Computed values

compound & system & method & remark & shortest Zr-O bond distance [Å] & d$_{max}$(Zr–O) [Å] & length of the Zr-I bond to the adsorbed species [Å] \\
\hline
bare monoclinic ZrO2(-111) & surface Zr atom (bonded to 6 O, and to I of the adsorbate; 1.3 Å below the adsorbate-free surface's top heavy atom; one of 3 alike) beside reacted SiH2I2 (split into H2ISi (on O and Zr) and I (on Zr)), coverage 0.75 per nm² & r2SCAN+rVV10 & other products may be lower & 2.06 & 2.20 & 3.02 \\